Computed values

## CaZnO₂ (I4₁/amd)
DFT (PBEsol) results
volume: 12 Å³ per atom

## Mg7SSe6 (Imm2)
DFT (PBEsol) results
volume: 26 Å³ per atom

## NaBaZrBiO₆ (P4/nmm), -0.5% [110] uniaxial strain
DFT (PBE) results
volume: 15 Å³ per atom

## Pt₂PdNiGe₄ (Pm), at 6 gigapascals
WC results
volume: 15 Å³ per atom

## ordered Hf₀.₇₅Ti₀.₂₅O₂ (C222), (001) in-plane biaxial strain of +2%
MACE-MPA-0+D3(BJ) (machine-learned potential) results
volume: 14 Å³ per atom

## Zr2S3Se (P3m1)
SevenNet-l3i5+D3(BJ) (machine-learned potential) results
volume: 23 Å³ per atom

## BiSbTe₃ (C2)
DFT (PBE) results
volume: 37 Å³ per atom

## ordered InSe₀.₆₂₅S₀.₃₇₅ (P3m1)
PET-OMat-S+D3(BJ) (machine-learned potential) results
volume: 28 Å³ per atom